- hexagonal ordered ZrZnIn0.5Al0.5 in P-6m2, hexagonal: DFT-r2SCAN reflectance (450 nm) 42 %, reflectance (550 nm) 46 %, reflectance (633 nm) 50 %, reflectance (650 nm) 50 %